Calculated properties

When BeSi2C3 [#194] is calculated with DD-r²SCANH, the calculated band gap is 1.90 eV.
When Bi4Ge3O12 [#220] is calculated with a learned potential, on slabs that it relaxed and DFT didn't, the mean surface energy of the equilibrium shape, from slabs that a learned potential relaxed and DFT didn't is 0.88 J/m², the share of the equilibrium shape on its main form of face, from slabs that a learned potential relaxed and DFT didn't is 97 %, the flatness of the equilibrium shape, from slabs that a learned potential relaxed and DFT didn't is 1, the elongation of the equilibrium shape, from slabs that a learned potential relaxed and DFT didn't is 1 and the sphericity of the equilibrium shape, from slabs that a learned potential relaxed and DFT didn't is 0.91.
When K2MgSnSe4 [#121] is calculated with r²SCAN+rVV10, with faces that a learned potential relaxed and DFT didn't, the formation energy of a 5 nm particle, from slabs that a learned potential relaxed and DFT didn't is -1.088 eV per atom.
We ran HSE on Li8Sr2Al2Sb2Se5 [#166] and found that its calculated least direct gap is 2.24 eV and its calculated band gap with spin-orbit coupling is 1.51 eV.
When Sr4AuAsS2 [#139] is calculated with r²SCAN, the volume is 29.9 Å³ per atom.
When Sc3AsS3 [I4132] is calculated with r²SCAN, the magnetic moment is 0.00 μB per atom.
When CaMg(CO3)2 [#118] is calculated with r²SCAN, the bulk modulus is 64 GPa. Experimentally, CaMg(CO3)2 (dolomite, R-3) has a bulk modulus of 94 GPa.
When Ta2GeC [#194] is calculated with r²SCAN, the formation energy is -0.54 eV per atom.
We ran r²SCAN on ScIn2GaO6 [#33] and found that its density is 5.88 g/cm³, its energy above competing phases is 51 meV/atom and its cohesive energy is 5.23 eV/atom.
When S substituting for Br (SBr) in HgZnBr4 [#82] is calculated with the study of a defect (r²SCAN+rVV10, along one configuration coordinate), the width of the defect's emission band at half its height, at 300 K is 0.41 eV and the defect's Huang-Rhys factor is 25.4.
When double perovskite Ba2MgWO6 [Fm-3m] is calculated with r²SCAN, the formation energy is -3.01 eV per atom.
When NiTi(BO3)2 [#148] is calculated with r²SCAN+U, the shear modulus is 100 GPa and the Young's modulus is 253 GPa.
When RaBe13 [#226] is calculated with r²SCAN, the density is 3.67 g/cm³, the energy above competing phases is 122 meV/atom, the cohesive energy is 3.51 eV/atom and the states at Fermi level is 0.11 per eV per atom.
When ScAsO3 [#182] is calculated with r²SCAN+rVV10, the bulk modulus is 46 GPa.
When LuAsO4 [#88] is calculated with r²SCAN, the magnetic moment is 0.00 μB per atom.
When GdCu2O4 (21-1) [#15] is calculated with r²SCAN, the ionization energy is 5.04 eV.